Computed values

| compound | symmetry | system | theory | remark | isotropic hyperfine constant a_iso of ¹³⁹La [MHz] | axial component T of the ¹³⁹La A-tensor (A∥ = a_iso + 2T) [MHz] |
|---|---|---|---|---|---|---|
| hexagonal La2O3 | P-3m1 | Hf on La's site next to interstitial H, charge -1, spin 1/2, about Cs symmetry, nucleus: La with 7 O at 2.33 to 2.76 Å, 4.07 Å from the atom with the most spin, mean of 2 alike | DD-PBE0 on HSE06 geometries | hardly checked against measurements for such a metal; a lower, rearranged state exists; the cell is far too small for this state; the orbital term is left out, and may be large; the isotropic part lacks core polarization | 12.0 | 0.26 |